First-principles data

Task: estimate the r2SCAN+rVV10 result for the reaction HfCp(OMe)3 → Hf(C5H5)(OMe)2* + OMe* (HfCp(OMe)3 = (cyclopentadienyl)trimethoxohafnium) at a full inhibitor layer of (dimethylamino)trimethylsilane (bound by SiMe3(NMe2) → SiC5H14N* + ½ H2; 1.9 per nm²) on clean Ru(0001) surface (supercell area of 1.57 nm²) (remark: not checked against measurements; the inhibitors move aside, over an unknown barrier).
Answer: ΔE, separated reactants → adsorbed products -0.63 eV

Q: What does ωB97M-V//ωB97X-D3(BJ) give for the gas-phase dissociative ionization e⁻ + CH3CHF2 → CHF2⁺ + CH3 + 2 e⁻ (parent molecule: 1,1-difluoroethane)?
A: The 0 K thermochemical threshold energy is 12.74 eV.